DFT results

crystal & system & theory & remark & transition level above valence band of amorphous In3GaZn2O8 (+1/0) [eV] \\
\hline
N-on-O substitutional defect near the amorphous Al₂O₃/amorphous In₃GaZn₂O₈ heterointerface & 0.1 Å from interface 1 in a-In₃GaZn₂O₈, coordinated by 1 Al, 1 Ga and 1 In & r2SCAN & one site in one model; a metastable level in HSE06; the glass itself may hold the carrier; not converged with the cell's size; the same calculation in HSE06 missed its lab check & 0.56 \\
In-on-Hf substitutional defect near the amorphous HfO₂/amorphous In₃GaZn₂O₈ heterointerface & d = 2.1 Å from interface 2 into a-HfO₂, local coordination 7 × O & HISS & one site in one model; a metastable level in HSE06; involves a charge at which the stack's own anions bond to each other; the same calculation in HSE06 missed its lab check & 2.27 \\